Computed values

Na3CeY2O6 (C2/m) / r2SCAN+U / mean Bader basin volume (Na): 8.7 Å³ / mean Bader basin volume (Ce): 18.0 Å³ / mean Bader basin volume (Y): 12.6 Å³ / mean Bader basin volume (O): 17.2 Å³
Ta₂V₄Au₃C₃ (C2/c, #15) / r2SCAN / mean Bader basin volume (Ta): 12.7 Å³ / mean Bader basin volume (V): 9.1 Å³ / mean Bader basin volume (Au): 21.1 Å³ / mean Bader basin volume (C): 10.9 Å³